DFT results

1. a-Si₃N₄ with 4.3 NH₂ sites/nm² and 4.3 NH sites/nm², band of the rock of CH3 bonded to Si (mixed with the wag of NH2 bonded to Si; the 4th highest in wavenumber of 4 such; one mode per cell) at the reacting site after the step N-H* + SiMe3(NMe2) → N-SiMe3* + HNMe2, 1.2 nm² cell: r2SCAN+rVV10 (remark: not checked against measurements; one small patch, and a learned potential made the glass; the product may have lower forms) IR band intensity per simulation cell (electric field along the surface normal) 11 km/mol
2. monoclinic ZrO2 (P21/c), As on O's site, on the O site with 3 Zr neighbours at a mean 2.09 Å, net spin 1 μB at charge +6 and 0 μB at charge +5, in a metastable form at charge +6: r²SCAN (remark: it has rearranged away from the named sites; one charge is never the lowest (negative U); an unsure charge correction; one charge would lose its carrier to a band; the host itself traps this carrier about as well; this method missed its lab check) transition level (6+/5+) above Ev -0.65 eV, transition level (6+/5+) below Ec 4.80 eV
3. amorphous In-Ga-Zn-O (In:Ga:Zn = 1:3:6), O atom (bonded to 4 Zn; 3.06 Å from the defect) at an O vacancy holding one H (charge -1; as H on metal; the missing O was bonded to 1 In, 1 Ga and 2 Zn; nearest metals Zn at 1.5 Å, Ga at 1.7 Å, Zn at 2.0 Å, In at 2.6 Å and Ga at 3.5 Å): LAK on r2SCAN geometries (remark: such values missed their lab check; a learned potential made the glass; metals trap two of the electrons, and in HSE06 such forms are almost never as stable as charge +1) C_Q(¹⁷O) -0.79 MHz
4. NH₃* + O* → NH₂* + OH* step on the (001) facet of the η2 phase of CuAl with Al/Cu termination, Miller indices referred to axes b < c < a: rev-vdW-DF2 (remark: this method missed its lab check; a lower minimum lies just before the saddle; the top lies below the separated reactants or products) activation energy relative to the separately adsorbed reactants -0.06 eV